First-principles data

Q: What does r²SCAN+rVV10 give for the Mo(110)/double-layer graphene coincidence interface containing Mn (most stable site, one solute atom per 1.12 nm², matched at 16:22 surface cells, rotated by 6.2°, graphene strained by -0.1% and -2.6%) (remark: an idealized interface, with no sites tried inside the graphene)?
A: The shortest Mn-Mo distance from the solute is 2.69 angstrom, the shortest Mn-C distance from the solute is 3.05 angstrom, the Bader charge on the Mn solute atom is 0.34 e, the Hirshfeld magnetic moment of the Mn solute is 3.74 μB and the Voronoi volume VV of solute Mn is 16.9 Å³.